First-principles data

Compound	Case	Method	Effective mass of electrons [m₀]
monoclinic indium(II) selenide	2D sheet, 4 ML	PBE+D3(BJ)	0.28